Calculated properties

With r2SCAN+rVV10 shifted to the HSE06 gap, we obtain for CmTeI (space group Pmmn) a refractive index along the a axis at 589 nm of 2.85, a refractive index along the b axis at 589 nm of 3.12 and a refractive index nc at 589 nm of 2.64.
Calculations on LiSbBr6 (space group C2/m) with r2SCAN+rVV10 shifted to the HSE06 gap yield a refractive index at 589 nm approximately along c* of 2.13, a n (λ = 589 nm, E at 4° to a) of 2.26 and a refractive index along the b axis at 589 nm of 2.46.
Calculations on TlV3O6(SeO3)2 (space group P63) with r2SCAN shifted to the HSE06 gap yield a refractive index perpendicular to the c axis at 589 nm of 2.35 and a refractive index nc at 589 nm of 2.05.
Calculations on Tl3SCl (space group C2/m) with r2SCAN+rVV10 shifted to the HSE06 gap yield an index of refraction at 589 nm for light polarized 21° from the c-axis of 3.25, a refractive index along the b axis at 589 nm of 3.41 and a n (λ = 589 nm, E at 13° to a) of 3.73.
Calculations on BiAuSeS (space group R3m) with r2SCAN+rVV10 shifted to the HSE06 gap yield a refractive index perpendicular to the c axis at 589 nm of 3.63 and a refractive index nc at 589 nm of 3.62.
Calculations on (AsCl3)3(Cl2) (space group Cm) with r2SCAN+rVV10 shifted to the HSE06 gap yield an index of refraction at 589 nm for light polarized 16° from the c-axis of 1.69, a n (λ = 589 nm, E at 35° to a) of 1.84 and a refractive index along the b axis at 589 nm of 1.88.
With r2SCAN+rVV10 shifted to the HSE06 gap, we obtain for K2CaPaS4 (space group P2/m) an index of refraction at 589 nm for light polarized 34° from the c-axis of 2.08, a refractive index along the b axis at 589 nm of 2.19 and a n (λ = 589 nm, E at 16° to a) of 2.25.
Calculations on OsOF3 (space group P212121) with r2SCAN shifted to the HSE06 gap yield a refractive index along the a axis at 589 nm of 2.52, a refractive index along the b axis at 589 nm of 4.59 and a refractive index nc at 589 nm of 2.90.
Calculations on NaYAs2O7 (space group C2) with r2SCAN shifted to the HSE06 gap yield a n (λ = 589 nm, E at 21° to a) of 1.69, an index of refraction at 589 nm for light polarized 33° from the c-axis of 1.70 and a refractive index along the b axis at 589 nm of 1.71.
Calculations on Sr3NiScO6 (space group C2/c) with r2SCAN+U shifted to the HSE06 gap yield an index of refraction at 589 nm for light polarized 13° from the c-axis of 2.01, a refractive index along the b axis at 589 nm of 2.10 and a n (λ = 589 nm, E at 17° to a) of 2.33.
Calculations on BiMn2PaO8 (space group I-4m2) with r2SCAN+U shifted to the HSE06 gap yield a refractive index perpendicular to the c axis at 589 nm of 2.81 and a refractive index nc at 589 nm of 2.83.
With r2SCAN+rVV10 shifted to the HSE06 gap, we obtain for CsSrNbSe4 (space group P21/m) a refractive index at 589 nm approximately along c* of 2.48, a n (λ = 589 nm, E at 4° to a) of 2.58 and a refractive index along the b axis at 589 nm of 2.59.
Calculations on Al2AmCmO6 (space group Imm2) with r2SCAN shifted to the HSE06 gap yield a refractive index along the a axis at 589 nm of 2.09, a refractive index along the b axis at 589 nm of 2.20 and a refractive index nc at 589 nm of 2.11.
Calculations on SrBi2SnS6 (space group R3) with r2SCAN+rVV10 shifted to the HSE06 gap yield a refractive index perpendicular to the c axis at 589 nm of 3.58 and a refractive index nc at 589 nm of 3.48.
With r2SCAN+rVV10 shifted to the HSE06 gap, we obtain for SrLaAgTeSe2 (space group Cmcm) a refractive index along the a axis at 589 nm of 2.89, a refractive index along the b axis at 589 nm of 2.82 and a refractive index nc at 589 nm of 2.85.
With r2SCAN shifted to the HSE06 gap, we obtain for Li5NpSe5 (space group C2/m) a refractive index at 589 nm approximately along c* of 2.62, a refractive index along the b axis at 589 nm of 2.66 and a n (λ = 589 nm, E at 4° to a) of 2.69.
Calculations on Yb4Mg3H14 (space group P-62m) with r2SCAN shifted to the HSE06 gap with spin–orbit coupling yield a refractive index perpendicular to the c axis at 589 nm of 3.83 and a refractive index nc at 589 nm of 4.01.
Calculations on ZnMnSe2 (space group P3m1) with r2SCAN shifted to the HSE06 gap yield a refractive index perpendicular to the c axis at 589 nm of 2.60 and a refractive index nc at 589 nm of 2.59.
With r2SCAN+U shifted to the HSE06 gap, we obtain for CoSb(PO4)2 (space group P-1) a n (λ = 589 nm, E at 33° to a) of 1.79, an index of refraction at 589 nm for light polarized 36° from the c-axis of 1.84 and a refractive index for 589 nm light polarised at an angle of 39° to the b-axis of 1.84.
Calculations on Na4Ge2Se5 (space group P-1) with r2SCAN+rVV10 shifted to the HSE06 gap yield a refractive index at 589 nm nearly normal to the ac plane of 2.40, an index of refraction for 589 nm light polarized perpendicular to the bc-plane of 2.60 and a refractive index nc at 589 nm of 2.62.
With r2SCAN+U+rVV10 shifted to the HSE06 gap, we obtain for Tl3Cr2Cl9 (space group P63/mmc) a refractive index perpendicular to the c axis at 589 nm of 2.10 and a refractive index nc at 589 nm of 2.13.
With r2SCAN+rVV10 shifted to the HSE06 gap, we obtain for CdOsBr6 (space group C2/m) a refractive index at 589 nm nearly normal to the ac plane of 2.34, a n (λ = 589 nm, E at 54° to a) of 2.66 and an index of refraction at 589 nm for light polarized 33° from the c-axis of 3.30.
Calculations on Na2MgCuH5 (space group Cmc21) with r2SCAN shifted to the HSE06 gap yield a refractive index along the a axis at 589 nm of 2.10, a refractive index along the b axis at 589 nm of 1.94 and a refractive index nc at 589 nm of 1.91.
With r2SCAN shifted to the HSE06 gap, we obtain for Cu2NiGeS4 (space group C2) a refractive index along the b axis at 589 nm of 2.94, an index of refraction at 589 nm for light polarized 14° from the c-axis of 2.78 and a n (λ = 589 nm, E at 41° to a) of 2.86.
With r2SCAN shifted to the HSE06 gap, we obtain for NaPbYF6 (space group P42nm) a refractive index perpendicular to the c axis at 589 nm of 1.54 and a refractive index nc at 589 nm of 1.57.
Calculations on BaPbBr2F2 (space group P4mm) with r2SCAN shifted to the HSE06 gap yield a refractive index perpendicular to the c axis at 589 nm of 2.05 and a refractive index nc at 589 nm of 1.98.
Calculations on C13H13CuN3O3 (space group P21) with r2SCAN+rVV10 shifted to the HSE06 gap yield a n (λ = 589 nm, E at 43° to a) of 1.65, a refractive index along the b axis at 589 nm of 1.79 and an index of refraction at 589 nm for light polarized 28° from the c-axis of 2.03.
With r2SCAN shifted to the HSE06 gap, we obtain for ordered Hg0.5Cd0.5Se2C2N2 (space group I-4) a refractive index perpendicular to the c axis at 589 nm of 2.17 and a refractive index nc at 589 nm of 1.95.
Calculations on C9H9N3O5 (space group P-1) with r2SCAN+rVV10 shifted to the HSE06 gap yield a refractive index for 589 nm light polarised at an angle of 35° to the b-axis of 1.51, an index of refraction at 589 nm for light polarized 43° from the c-axis of 1.99 and an index of refraction at 589 nm for light polarized 47° from the c-axis of 2.01.
Calculations on K4OsO4 (space group I4/m) with r2SCAN shifted to the HSE06 gap yield a refractive index perpendicular to the c axis at 589 nm of 2.02 and a refractive index nc at 589 nm of 1.82.
With r2SCAN shifted to the HSE06 gap, we obtain for Ba3MgGe2 (space group Ibam) a refractive index along the a axis at 589 nm of 4.29, a refractive index along the b axis at 589 nm of 3.86 and a refractive index nc at 589 nm of 3.96.
With r2SCAN shifted to the HSE06 gap, we obtain for Ca2UO5 (space group P21/c) a n (λ = 589 nm, E at 9° to a) of 1.91, a refractive index along the b axis at 589 nm of 2.01 and a refractive index at 589 nm approximately along c* of 2.02.